First-principles data

Re substituting for Mn in ScHfMn4 (F-43m) (1 in 16) was studied in r2SCAN (remark: doubtful: it includes the strain energy of another functional's geometry), where its substitution energy equals -2.31 eV.

Within r2SCAN+SOC, B4Mo2NbV (010) (Amm2) (7.9 Å film) is found to have a computed band gap E_g of 0.00 eV.

Within r2SCAN, AuIn3Ti4 (110) (P4/mmm) (10.4 Å film) is found to have a DOS within ~0.2 eV of E_F of 1.077 states/eV per atom.

Within PBEsol, rocksalt neptunium nitride (001) (4.8 Å film) (remark: doubtful: differences from other cells or methods may come from unequal k-meshes, smearings or other settings) is found to have a largest atomic spin magnetic moment of 2.823 Bohr magnetons.